Calculated properties

Au₃NbSe₃Te in No. 160 was studied in TASK, where its median optical transition energy equals 4.170 eV.